AuIn [I41/amd] | HISS (remark: doubtful) | average Fermi velocity 12.69 10⁵ m/s
AlCu2Ir [No. 216] | HSE06 hybrid DFT | DOS near EF (about ±0.2 eV) 0.264 states/eV per atom | average Fermi velocity 9.646 10⁵ m/s
CdSc2 [No. 63], in the Sc2Zn lattice | GGA-PBEsol | DOS near EF (about ±0.2 eV) 1.108 states/eV per atom
Ba2O2Te [No. 12] | HSE06 hybrid DFT | lowest zone-centre optic mode frequency (negative when imaginary) 54.71 cm-1
fcc ErH2, biaxial ε∥ = +1%, (110) plane | GGA-PBEsol | volumetric mass density 8.122 g cm⁻³ | avg. NN distance rNN 2.236 Å | shortest bond length from H to its first coordination sphere 2.236 Å | longest H bond length in the first coordination shell 2.245 Å | strain perpendicular to the (110) plane -0.433 %; vs measured: unstrained ErH2 (fluorite, Fm-3m): density 8.36 g/cm³
Pt2NiCr5N2 [No. 139] | GGA-PBEsol (remark: doubtful) | magnetic moment 0.36 μ_B/atom
Cd4Al2PNO4 [Cm] | r2SCAN meta-GGA | calculated energy gap 0.52 eV
CaCuP [P63/mmc] | rev-vdW-DF2 | DOS near EF (about ±0.2 eV) 0.136 states/eV per atom